Relaxed structures from a DFT study of interstitial O near the interface of Al2O3 on cation-terminated In0.5Ga0.5As(001)

They can include metastable forms and reference structures, such as a clean host or a free molecule. Learned potentials proposed many of the starting structures, and made any amorphous part.

A periodic cell (Al58As48Ga28H2In28O99, charge -2), relaxed in HSE06:
263
Lattice="11.849 0 0 0 11.7451 0 0.4268 0.5867 31.418" pbc="T T T"
In 6.498 5.669 0.043
In 0.504 0.092 0.121
Ga 9.075 3.14 0.073
O 7.883 10.605 0.129
Ga 2.702 3.315 0.245
In 11.394 6.643 0.289
In 6.137 0.063 0.469
Ga 2.932 9.16 0.862
Ga 8.967 9.278 0.859
As 4.399 4.741 1.521
As 7.633 1.833 1.635
As 10.247 4.719 1.628
As 1.719 1.682 1.827
As 1.535 7.487 1.836
As 7.532 7.482 1.754
As 10.564 10.764 1.882
As 4.44 10.625 2.014
In 0.071 3.252 3.088
In 6.003 3.359 3.129
Ga 9.021 0.381 3.186
Ga 3.108 6.093 3.193
Ga 8.834 6.031 3.262
In 6.012 8.97 3.313
Ga 3.015 0.336 3.423
In 0.123 9.156 3.372
As 10.356 1.829 4.607
As 1.712 4.63 4.641
As 10.313 7.556 4.625
As 7.67 10.541 4.627
As 4.506 1.814 4.673
As 4.362 7.576 4.743
As 7.66 4.531 4.77
As 1.686 10.598 4.861
In 6.02 0.228 6.107
In 6.061 6.081 6.101
In 0.129 6.168 6.101
Ga 8.978 9.01 6.127
Ga 3.116 3.213 6.166
Ga 3.054 9.091 6.23
In 11.819 0.418 6.284
Ga 9.33 2.883 6.574
As 1.799 1.754 7.633
As 4.429 4.714 7.631
As 7.557 7.622 7.616
As 10.356 10.415 7.579
As 7.456 1.727 7.662
O 10.475 1.736 7.677
As 10.389 4.825 7.671
As 1.693 7.598 7.653
As 4.474 10.524 7.657
Ga 9.332 0.595 8.775
In 11.824 3.077 9
Ga 3.113 0.282 9.084
In 5.961 3.239 9.14
Ga 3.044 6.121 9.113
Ga 8.976 6.223 9.087
In 11.918 9.035 9.113
In 6.083 9.127 9.182
As 1.639 4.635 10.511
As 1.668 10.563 10.538
As 7.766 10.618 10.5
As 4.436 1.723 10.624
As 7.634 4.703 10.561
As 4.438 7.589 10.565
As 10.342 7.597 10.636
As 10.37 1.747 10.736
In 6.129 0.239 11.979
Ga 3.022 3.238 11.982
In 11.973 6.105 12.047
Ga 3.014 9.048 11.958
Ga 8.912 9.077 12.017
In 11.957 0.23 12.117
Ga 8.981 3.25 12.069
In 6.05 6.153 12.064
As 4.415 10.518 13.35
As 1.675 1.817 13.508
As 7.61 1.803 13.516
As 4.42 4.659 13.486
As 1.664 7.64 13.542
As 10.309 10.472 13.527
As 10.375 4.669 13.574
As 7.654 7.584 13.595
Ga 3.095 12.013 14.752
Ga 8.998 0.3 14.895
Ga 3.061 6.127 14.918
In 5.984 9.137 14.881
In 5.961 3.195 14.999
In 11.935 3.216 15.092
Ga 9.021 6.076 15.074
In 11.813 8.986 15.054
As 1.607 10.702 16.215
As 4.505 1.482 16.349
As 7.46 10.756 16.312
As 4.501 7.571 16.382
As 10.369 1.605 16.506
As 7.633 4.544 16.53
As 1.773 4.71 16.484
As 10.392 7.443 16.692
Ga 2.9 9.057 17.411
Ga 8.762 9.107 17.5
Ga 3.072 2.92 17.634
In 6.414 6.45 17.787
In 0.422 0.508 17.998
Ga 8.867 2.841 18.003
O 1.541 7.997 18.173
In 6.099 0.401 18.255
In 0.494 6.191 18.276
O 7.386 8.155 18.4
O 1.627 2.13 18.599
O 7.849 1.506 18.933
O 4.339 3.34 18.96
H 9.628 3.718 19.041
O 2.833 10.023 19.099
O 8.765 10.156 19.13
O 3.389 6.025 19.528
O 4.371 0.705 19.611
Al 1.378 8.986 19.596
O 5.742 10.244 19.688
O 0.734 4.637 19.765
Al 4.596 4.845 19.796
O 6.083 5.837 19.792
Al 7.233 9.297 19.754
O 11.536 9.353 19.856
O 11.665 11.776 19.931
Al 1.174 2.973 20.074
Al 10.214 10.643 20.122
Al 4.066 10.793 20.142
O 11.818 6.976 20.482
Al 4.403 2.256 20.574
Al 8.04 1.488 20.744
O 11.498 2.509 20.835
O 6.303 2.222 20.906
Al 3.122 6.82 21.003
O 2.299 8.331 20.958
O 9.602 0.499 21.109
O 2.623 2.945 21.095
Al 0.482 5.527 21.245
O 7.224 8.213 21.196
Al 11.042 8.352 21.343
O 4.78 4.034 21.384
Al 6.224 6.718 21.354
O 9.625 9.547 21.414
O 8.6 3.105 21.504
Al 11.458 0.839 21.603
O 3.22 10.638 21.803
Al 6.74 3.699 21.911
O 7.38 11.947 21.921
Al 10.327 3.29 21.95
O 2.146 5.67 21.997
O 4.58 6.936 21.986
O 4.338 1.215 22.176
O 10.984 4.919 22.233
O 1.275 0.937 22.384
Al 3.097 4.093 22.436
O 6.96 5.448 22.356
O 9.925 7.4 22.471
Al 8.526 8.559 22.488
O 0.374 9.053 22.531
Al 2.189 9.265 22.469
Al 6.02 1.105 22.604
Al 9.021 11.497 22.791
Al 2.903 12.13 22.812
O 10.906 11.443 23.001
O 11.037 2.35 23.274
O 6.562 2.703 23.356
Al 10.305 6.039 23.491
O 1.635 3.755 23.609
O 2.915 8.113 23.627
O 4.183 4.767 23.698
O 8.58 9.97 23.654
Al 1.054 2.072 23.784
Al 3.833 6.571 23.801
O 7.635 7.697 23.83
Al 11.838 10.233 23.81
O 8.889 1.156 23.946
Al 7.303 5.998 24.043
O 1.818 10.336 24.066
O 8.976 5.19 24.247
O 6.214 0.467 24.37
O 2.823 1.294 24.357
O 11.775 6.366 24.442
Al 7.384 1.772 24.579
Al 1.207 5.116 24.723
O 5.304 6.831 24.728
Al 10.334 1.704 24.923
Al 2.423 8.982 25.089
Al 8.201 8.953 25.086
O 12.115 1.462 25.233
Al 5.059 4.67 25.243
O 6.818 4.802 25.243
O 2.647 5.957 25.238
O 11.049 9.571 25.23
O 6.379 9.562 25.384
O 9.503 7.581 25.551
Al 8.556 4.159 25.727
Al 11.422 7.78 25.707
O 10.265 3.383 25.809
Al 3.722 1.48 25.882
Al 5.42 8.178 25.89
Al 6.118 11.245 25.859
O 7.876 2.528 26.025
O 4.643 3.048 25.96
O 1.266 8.323 26.206
O 3.748 8.768 26.205
O 9.775 0.52 26.291
O 1.058 4.318 26.304
O 4.613 11.829 26.529
O 8.616 9.723 26.669
Al 10.311 10.525 26.689
Al 0.771 1.059 26.835
O 4.538 5.381 26.89
Al 2.636 5.121 27.013
O 2.423 1.497 27.116
Al 11.454 3.676 27.107
O 11.157 6.579 27.057
Al 9.393 6.676 27.059
O 6.588 7.49 27.071
O 12.129 11.186 27.053
O 6.984 12.072 27.208
O 8.712 5.084 27.255
Al 8.483 1.324 27.389
Al 2.626 8.106 27.591
Al 4.86 3.685 27.733
O 11.575 2.07 27.867
O 1.936 6.469 27.971
Al 7.644 8.875 28.018
Al 5.606 6.361 28.124
O 3.115 3.824 28.193
O 10.846 9.47 28.189
O 4.183 7.575 28.395
O 6.062 9.722 28.408
Al 5.448 12.131 28.358
O 4.927 2.111 28.455
O 8.669 2.717 28.509
O 6.241 4.656 28.475
Al 12.129 6.221 28.458
O 8.875 7.505 28.456
Al 0.406 10.404 28.597
Al 7.976 4.272 28.731
O 11.783 4.505 28.69
O 2 9.536 28.671
Al 3.101 1.964 28.759
O 9.285 12.125 28.855
O 3.742 11.911 29.13
Al 10.696 1.347 29.264
Al 10.003 8.508 29.446
Al 5.213 8.583 29.415
O 8.463 9.565 29.469
O 6.2 7.139 29.736
O 11.464 7.222 29.672
O 11.831 11.734 29.725
Al 3.055 10.488 29.761
Al 8.11 11.212 29.795
O 6.539 12.044 29.829
O 1.722 2.119 29.892
Al 0.662 3.534 30.034
O 8.306 4.791 30.434
O 10.906 2.673 30.537
O 4.201 9.387 30.569
H 4.136 3.234 30.659
O 1.531 4.64 31.055
O 10.434 8.822 31.161
O 2.175 10.781 31.241

A periodic cell (Al58As48Ga28H2In28O99, charge +1, net moment 1 μB), relaxed in HSE06:
263
Lattice="11.849 0 0 0 11.7451 0 0.4268 0.5867 31.418" pbc="T T T"
In 0.461 0.12 0.025
In 6.507 5.633 0.001
Ga 9.087 3.147 0.075
O 7.861 10.606 0.1
Ga 2.642 3.317 0.204
In 11.425 6.622 0.254
In 6.134 0.07 0.432
Ga 2.912 9.188 0.824
Ga 8.964 9.292 0.804
As 4.373 4.753 1.498
As 7.638 1.822 1.648
As 10.248 4.734 1.642
As 7.517 7.492 1.709
As 1.642 1.685 1.795
As 1.535 7.499 1.816
As 10.543 10.788 1.868
As 4.422 10.654 1.99
In 5.915 3.287 3.046
In 11.877 3.24 3.095
Ga 9.015 0.383 3.207
Ga 3.096 6.107 3.164
Ga 8.879 6.124 3.202
Ga 2.964 0.363 3.349
In 5.997 8.981 3.253
In 0.074 9.136 3.308
As 1.663 4.66 4.604
As 7.505 4.688 4.638
As 7.64 10.541 4.612
As 4.408 1.832 4.656
As 10.315 1.853 4.703
As 4.332 7.625 4.706
As 10.296 7.589 4.669
As 1.677 10.568 4.789
In 5.946 0.227 6.017
Ga 3.005 3.247 6.132
Ga 8.946 3.33 6.11
In 0.093 6.145 6.114
In 5.968 6.177 6.145
Ga 8.955 9.078 6.14
In 11.889 0.335 6.167
Ga 3.033 9.105 6.23
As 7.268 2.039 7.368
As 1.69 1.754 7.624
As 10.357 4.683 7.625
As 4.286 4.792 7.592
As 1.634 7.631 7.639
As 7.598 7.613 7.617
As 10.329 10.544 7.614
As 4.457 10.556 7.644
O 7.871 1.233 8.803
Ga 3.058 0.285 9.097
In 11.932 3.192 9.119
In 5.846 3.382 9.089
Ga 2.982 6.201 9.121
Ga 8.984 6.154 9.089
In 6.03 9.076 9.134
In 11.895 9.092 9.11
Ga 9.142 11.808 9.36
As 7.635 4.657 10.531
As 1.689 10.536 10.549
As 4.445 1.738 10.551
As 1.674 4.686 10.571
As 4.445 7.566 10.577
As 10.369 7.561 10.593
As 10.471 1.679 10.671
As 7.657 10.386 10.702
In 6.099 0.298 12.008
Ga 3.059 3.211 12.008
Ga 9.017 3.188 12.012
Ga 3.034 9.036 11.991
In 6.078 6.12 12.075
In 11.96 6.125 12.113
Ga 8.992 8.937 12.139
In 0.18 11.969 12.163
As 4.441 10.509 13.35
As 1.724 1.81 13.533
As 7.659 1.786 13.495
As 4.448 4.639 13.486
As 10.365 10.446 13.525
As 10.377 4.617 13.55
As 7.667 7.509 13.641
As 1.694 7.631 13.559
Ga 3.135 12 14.793
Ga 3.085 6.107 14.947
In 6.009 9.131 14.902
Ga 9.026 12.011 14.905
In 6.001 3.182 15.012
In 11.954 3.208 15.118
Ga 9.05 6.017 15.118
In 11.848 8.975 15.105
As 1.638 10.698 16.229
As 7.481 10.749 16.307
As 4.551 1.473 16.357
As 4.527 7.556 16.382
As 10.395 1.576 16.496
As 1.788 4.702 16.492
As 7.656 4.518 16.553
As 10.417 7.417 16.698
Ga 2.93 9.045 17.429
Ga 8.784 9.097 17.509
Ga 3.094 2.906 17.648
In 6.438 6.438 17.809
In 0.444 0.491 18.03
Ga 8.893 2.8 18.021
O 1.547 8.004 18.158
In 6.114 0.387 18.309
In 0.531 6.189 18.325
O 7.399 8.157 18.389
O 1.638 2.127 18.587
O 7.87 1.48 18.935
O 4.358 3.338 18.95
H 9.675 3.695 19.022
O 2.855 10.014 19.094
O 8.781 10.157 19.115
O 3.389 6.022 19.517
O 4.367 0.706 19.599
Al 1.385 8.986 19.596
O 5.769 10.268 19.663
O 0.753 4.626 19.765
Al 4.596 4.841 19.801
O 6.085 5.835 19.787
Al 7.254 9.297 19.757
O 11.54 9.345 19.84
O 11.674 11.772 19.942
Al 1.184 2.959 20.078
Al 10.222 10.643 20.132
Al 4.075 10.795 20.15
O 11.828 6.961 20.463
Al 4.412 2.25 20.584
Al 8.048 1.477 20.759
O 11.498 2.505 20.813
O 6.31 2.21 20.896
O 2.303 8.323 20.949
Al 3.129 6.815 21.002
O 9.607 0.489 21.114
O 2.636 2.937 21.089
O 7.226 8.211 21.187
Al 0.493 5.517 21.251
Al 11.045 8.342 21.333
O 4.789 4.024 21.379
Al 6.232 6.715 21.358
O 9.625 9.532 21.399
O 8.604 3.1 21.492
Al 11.454 0.852 21.634
O 3.229 10.625 21.794
Al 10.331 3.287 21.935
Al 6.746 3.689 21.908
O 7.381 11.934 21.923
O 2.155 5.664 21.992
O 4.587 6.93 21.98
O 4.345 1.195 22.169
O 10.993 4.91 22.229
O 6.967 5.439 22.347
O 1.284 0.928 22.379
Al 3.102 4.085 22.438
O 9.931 7.39 22.459
Al 8.531 8.551 22.486
O 0.376 9.049 22.517
Al 2.192 9.255 22.465
Al 6.023 1.093 22.613
Al 9.016 11.495 22.805
Al 2.907 12.111 22.813
O 10.899 11.437 23.016
O 11.044 2.312 23.235
O 6.563 2.696 23.354
Al 10.314 6.034 23.484
O 1.637 3.75 23.602
O 2.918 8.103 23.623
O 4.189 4.762 23.691
O 8.583 9.961 23.653
Al 1.076 2.062 23.782
Al 3.837 6.565 23.797
O 7.631 7.689 23.819
Al 11.841 10.222 23.805
O 8.875 1.166 23.947
Al 7.318 5.987 24.031
O 1.825 10.332 24.053
O 8.985 5.181 24.232
O 2.828 1.292 24.349
O 6.208 0.465 24.376
O 11.785 6.364 24.431
Al 7.37 1.777 24.596
Al 1.217 5.113 24.718
O 5.303 6.811 24.737
Al 10.344 1.687 24.895
Al 8.2 8.943 25.084
Al 2.431 8.98 25.081
O 12.119 1.467 25.226
Al 5.068 4.679 25.237
O 6.831 4.794 25.236
O 2.661 5.945 25.244
O 11.053 9.559 25.227
O 6.379 9.552 25.389
O 9.499 7.569 25.538
Al 8.565 4.148 25.703
Al 11.43 7.775 25.691
O 10.263 3.366 25.77
Al 3.718 1.484 25.874
Al 5.42 8.166 25.888
Al 6.104 11.233 25.852
O 4.645 3.05 25.959
O 7.862 2.526 26.058
O 1.274 8.318 26.197
O 3.753 8.771 26.203
O 9.777 0.507 26.27
O 1.058 4.321 26.301
O 4.604 11.831 26.535
O 8.619 9.705 26.677
Al 10.312 10.512 26.682
Al 0.76 1.065 26.833
O 4.555 5.375 26.903
Al 2.641 5.121 27.008
O 11.161 6.583 27.041
Al 9.399 6.661 27.042
O 12.117 11.191 27.049
O 2.415 1.505 27.11
Al 11.443 3.68 27.074
O 6.592 7.483 27.078
O 8.749 5.05 27.246
O 6.969 12.063 27.202
Al 8.483 1.284 27.355
Al 2.62 8.11 27.58
Al 4.873 3.683 27.723
O 11.574 2.089 27.863
O 1.941 6.468 27.973
Al 7.655 8.843 28.017
Al 5.618 6.344 28.117
O 3.122 3.828 28.198
O 10.842 9.468 28.199
Al 5.426 12.141 28.336
Al 12.131 6.219 28.433
O 4.184 7.579 28.389
O 6.094 9.715 28.445
O 4.927 2.119 28.466
O 8.831 2.676 28.528
O 6.289 4.625 28.461
O 8.884 7.473 28.453
Al 12.226 10.436 28.603
Al 3.096 1.976 28.739
Al 8.029 4.226 28.704
O 11.76 4.511 28.669
O 1.973 9.546 28.668
O 9.236 12.065 28.811
O 3.728 11.923 29.127
Al 10.55 1.437 29.203
Al 10.011 8.486 29.439
Al 5.208 8.576 29.413
O 8.462 9.512 29.503
O 6.179 7.115 29.744
O 11.457 7.197 29.668
Al 3.04 10.493 29.733
O 11.75 11.793 29.701
Al 8.062 11.164 29.752
O 6.517 12.049 29.819
O 1.734 2.15 29.906
Al 0.636 3.544 29.995
O 8.311 4.751 30.43
O 10.885 2.696 30.553
O 4.185 9.394 30.563
H 4.143 3.268 30.681
O 1.475 4.658 31.052
O 10.457 8.81 31.168
O 2.149 10.802 31.218

A periodic cell (Al58As48Ga28H2In28O99, charge -1, net moment 1 μB), relaxed in HSE06:
263
Lattice="11.849 0 0 0 11.7451 0 0.4268 0.5867 31.418" pbc="T T T"
Ga 9.077 3.134 0.049
In 6.505 5.657 0.019
In 0.507 0.099 0.09
O 7.872 10.596 0.121
Ga 2.688 3.31 0.224
In 11.416 6.646 0.265
In 6.122 0.047 0.451
Ga 2.933 9.16 0.849
Ga 8.971 9.28 0.839
As 4.389 4.751 1.503
As 7.631 1.815 1.609
As 10.271 4.716 1.602
As 7.531 7.477 1.74
As 1.716 1.674 1.819
As 1.541 7.488 1.835
As 10.563 10.772 1.869
As 4.439 10.616 2.02
In 0.082 3.256 3.073
In 5.962 3.299 3.064
Ga 9.004 0.37 3.171
Ga 3.108 6.085 3.19
Ga 8.903 6.056 3.211
In 6.024 8.963 3.307
Ga 3.01 0.338 3.415
In 0.114 9.16 3.353
As 10.302 1.878 4.577
As 1.711 4.628 4.638
As 10.324 7.557 4.625
As 7.668 10.539 4.625
As 4.502 1.806 4.674
As 7.567 4.622 4.664
As 4.363 7.579 4.74
As 1.68 10.595 4.853
In 6.02 0.221 6.106
In 0.134 6.162 6.101
Ga 8.976 9.008 6.117
Ga 3.109 3.21 6.158
In 6.034 6.106 6.199
In 11.781 0.445 6.303
Ga 3.046 9.095 6.269
Ga 9.342 2.861 6.639
As 1.796 1.753 7.628
As 7.576 7.634 7.636
As 10.352 10.404 7.575
As 7.44 1.725 7.672
O 10.473 1.706 7.671
As 4.408 4.695 7.653
As 10.387 4.828 7.674
As 1.686 7.591 7.662
As 4.474 10.531 7.666
Ga 9.309 0.564 8.805
In 11.843 3.091 9.025
Ga 3.107 0.285 9.1
Ga 3.039 6.127 9.137
Ga 8.981 6.218 9.117
In 11.917 9.037 9.127
In 5.958 3.235 9.171
In 6.076 9.132 9.201
As 1.637 4.644 10.527
As 1.664 10.567 10.543
As 7.763 10.627 10.502
As 4.426 1.723 10.636
As 7.63 4.706 10.573
As 4.437 7.591 10.575
As 10.344 7.601 10.646
As 10.368 1.752 10.727
In 6.128 0.244 11.995
Ga 3.018 3.241 12.002
Ga 3.011 9.053 11.971
Ga 8.914 9.086 12.029
In 11.955 0.237 12.126
Ga 8.982 3.251 12.081
In 11.97 6.111 12.071
In 6.049 6.157 12.084
As 4.414 10.522 13.354
As 1.668 1.823 13.515
As 7.608 1.809 13.521
As 4.418 4.663 13.493
As 1.664 7.648 13.549
As 10.31 10.479 13.529
As 10.371 4.671 13.58
As 7.653 7.595 13.597
Ga 3.094 0.275 14.758
Ga 8.997 0.306 14.903
Ga 3.059 6.133 14.93
In 5.983 9.145 14.891
In 5.96 3.2 15.011
In 11.932 3.223 15.108
Ga 9.02 6.084 15.081
In 11.812 8.993 15.065
As 1.608 10.709 16.215
As 7.459 10.764 16.314
As 4.505 1.484 16.351
As 4.502 7.575 16.385
As 10.368 1.607 16.51
As 7.634 4.552 16.531
As 1.77 4.718 16.489
As 10.392 7.448 16.695
Ga 2.901 9.062 17.413
Ga 8.761 9.114 17.501
Ga 3.071 2.924 17.636
In 6.416 6.454 17.793
In 0.424 0.51 18.003
Ga 8.866 2.844 18.008
O 1.537 8.006 18.167
In 6.098 0.403 18.266
In 0.496 6.198 18.29
O 7.384 8.164 18.396
O 1.624 2.136 18.593
O 7.848 1.509 18.932
O 4.34 3.344 18.956
H 9.627 3.728 19.04
O 2.833 10.028 19.096
O 8.764 10.163 19.126
O 3.385 6.028 19.523
O 4.367 0.711 19.607
Al 1.376 8.993 19.594
O 5.744 10.256 19.681
O 0.733 4.639 19.765
Al 4.593 4.849 19.795
O 6.08 5.841 19.789
Al 7.233 9.304 19.754
O 11.532 9.355 19.85
O 11.665 11.779 19.931
Al 1.172 2.975 20.072
Al 10.212 10.648 20.122
Al 4.064 10.799 20.142
O 11.817 6.977 20.475
Al 4.4 2.261 20.574
Al 8.038 1.491 20.746
O 11.494 2.512 20.83
O 6.3 2.225 20.905
Al 3.119 6.823 21.001
O 2.297 8.334 20.953
O 9.6 0.502 21.108
O 2.621 2.947 21.09
Al 0.48 5.529 21.246
O 7.221 8.218 21.193
Al 11.04 8.355 21.338
O 4.777 4.037 21.381
Al 6.223 6.722 21.353
O 9.622 9.55 21.409
O 8.597 3.108 21.503
Al 11.455 0.845 21.605
O 3.219 10.639 21.799
Al 10.324 3.294 21.946
Al 6.739 3.702 21.91
O 7.377 11.95 21.921
O 2.144 5.673 21.995
O 4.577 6.937 21.982
O 4.335 1.217 22.173
O 10.982 4.922 22.232
O 1.274 0.939 22.381
Al 3.095 4.095 22.432
O 6.956 5.452 22.355
O 9.924 7.403 22.466
Al 8.524 8.562 22.485
O 0.372 9.056 22.525
Al 2.188 9.266 22.466
Al 6.016 1.109 22.602
Al 9.018 11.501 22.791
Al 2.901 12.129 22.809
O 10.903 11.448 23.002
O 11.035 2.348 23.266
O 6.558 2.708 23.356
Al 10.301 6.043 23.487
O 1.634 3.757 23.605
O 2.915 8.113 23.624
O 4.181 4.767 23.695
O 8.58 9.974 23.652
Al 1.054 2.075 23.779
Al 3.835 6.572 23.796
O 7.634 7.701 23.828
Al 11.838 10.235 23.804
O 8.884 1.161 23.946
Al 7.293 6.005 24.042
O 1.818 10.337 24.062
O 8.971 5.195 24.244
O 6.208 0.472 24.37
O 2.821 1.292 24.354
O 11.774 6.37 24.436
Al 7.379 1.777 24.579
Al 1.207 5.12 24.716
O 5.31 6.831 24.72
Al 10.334 1.704 24.914
Al 2.424 8.983 25.084
Al 8.202 8.956 25.081
O 12.114 1.47 25.23
Al 5.059 4.66 25.236
O 6.816 4.801 25.241
O 2.649 5.958 25.237
O 11.05 9.572 25.226
O 6.381 9.565 25.384
O 9.502 7.585 25.546
Al 8.554 4.16 25.716
Al 11.423 7.782 25.698
O 10.261 3.381 25.801
Al 3.721 1.476 25.875
Al 5.421 8.178 25.88
Al 6.117 11.246 25.854
O 7.869 2.531 26.03
O 4.641 3.043 25.96
O 1.267 8.325 26.203
O 3.75 8.766 26.201
O 9.776 0.522 26.289
O 1.057 4.32 26.299
O 4.613 11.829 26.533
O 8.617 9.722 26.669
Al 10.311 10.525 26.681
Al 0.771 1.061 26.828
O 4.54 5.377 26.885
Al 2.636 5.12 27.004
O 11.156 6.58 27.047
Al 9.393 6.675 27.048
O 12.128 11.19 27.047
O 2.423 1.496 27.113
Al 11.452 3.677 27.094
O 6.586 7.49 27.069
O 8.714 5.081 27.248
O 6.983 12.071 27.207
Al 8.482 1.323 27.38
Al 2.626 8.104 27.581
Al 4.86 3.684 27.727
O 11.581 2.075 27.866
O 1.938 6.466 27.968
Al 7.647 8.868 28.012
Al 5.604 6.357 28.113
O 3.114 3.824 28.193
O 10.846 9.472 28.186
Al 5.442 12.132 28.346
Al 12.129 6.22 28.442
O 4.183 7.574 28.393
O 6.07 9.72 28.416
O 4.928 2.113 28.458
O 8.692 2.712 28.513
O 6.245 4.652 28.472
O 8.878 7.497 28.451
Al 0.405 10.407 28.588
Al 3.101 1.964 28.749
Al 7.981 4.266 28.715
O 11.776 4.507 28.682
O 1.997 9.535 28.668
O 9.276 12.115 28.849
O 3.739 11.913 29.131
Al 10.678 1.353 29.247
Al 10.006 8.504 29.436
Al 5.213 8.579 29.409
O 8.465 9.552 29.473
O 6.196 7.133 29.734
O 11.468 7.219 29.662
O 11.823 11.741 29.718
Al 3.054 10.486 29.751
Al 8.099 11.201 29.78
O 6.531 12.039 29.823
O 1.73 2.124 29.897
Al 0.658 3.535 30.014
O 8.306 4.786 30.426
O 10.904 2.672 30.535
O 4.201 9.386 30.568
H 4.146 3.239 30.661
O 1.516 4.637 31.054
O 10.443 8.818 31.157
O 2.174 10.781 31.237
